Calculations on the reaction CCHCHCHCHCC* + O* → CCCHCHCHCC* + OH* on Mo(110) with harmonic transition-state theory on RPBE//rev-vdW-DF2 yield a log10 of the forward rate constant in s⁻¹ (200 °C, per site at unit coverages) of -7.7, a log10 of the forward rate constant in s⁻¹ (300 °C, per site at unit coverages) of -4.1, a log10 of the forward rate constant in s⁻¹ (400 °C, per site at unit coverages) of -1.5 and a log10 of the backward rate constant in s⁻¹ (300 °C, per site at unit coverages) of 3.7. With harmonic transition-state theory on optB88-vdW//rev-vdW-DF2, we obtain for the reaction Ru(Me-amd)2(CO)2* + O* → Ru(Me-amd)2(CO)* + CO2* on Ru(10-11) (Me-amd: N,N'-dimethylacetamidinate) (remark: the same calculation in rev-vdW-DF2 missed its lab check on barriers; only an estimate, as no saddle converged) a log10 of the forward rate constant in s⁻¹ (200 °C, per site at unit coverages) of -4.4, a log10 of the forward rate constant in s⁻¹ (300 °C, per site at unit coverages) of -1.4, a log10 of the forward rate constant in s⁻¹ (400 °C, per site at unit coverages) of 0.8 and a log10 of the backward rate constant in s⁻¹ (300 °C, per site at unit coverages) of 3.1. Calculations on the reaction IrO(EtCp)* → Ir(EtCp)* + O* on Ir(211) with harmonic transition-state theory on rev-vdW-DF2 (remark: this method missed its lab check on barriers) yield a log10 of the forward rate constant in s⁻¹ (200 °C) of 9.1, a log10 of the forward rate constant in s⁻¹ (300 °C) of 9.8, a log10 of the forward rate constant in s⁻¹ (400 °C) of 10.2 and a log10 of the backward rate constant in s⁻¹ (300 °C, per site at unit coverages) of 1.6.